First-principles data

[r2SCAN meta-GGA] CrGe (P6/mmm), (101̄0) face, film 10.0 angstroms in thickness: work function φ = 4.5 eV
[DFT (PBEsol)] V₂Ru₃Ge₂ (R3m), (112̄0) face, film 4.1 angstroms in thickness: work function φ = 4.5 eV
[rev-vdW-DF2] Ag2CuSbSe4 (I-42m), (100) surface, 8.6 Å film: work function φ = 5.0 eV
[WC] Sc₂WBiO₈ (Cmmm), (010) face, film 10.3 angstroms in thickness: work function φ = 6.1 eV
[r2SCAN+rVV10] Ca3Al2Si2 (Immm), (010) surface, 4.5 Å film: work function φ = 3.0 eV
[r2SCAN meta-GGA] Pd₇AlGe₂ (I4/mmm), (100) face, film 8.0 angstroms in thickness: work function φ = 4.7 eV
[HSE06 hybrid DFT] Sc₂PdCuAl₄ (Amm2), (110) face, film 8.8 angstroms in thickness: work function φ = 4.3 eV
[DFT (PBEsol)] ScIn₃GaN₅ (Imm2), (100) face, film 5.2 angstroms in thickness (remark: doubtful): work function φ = 4.5 eV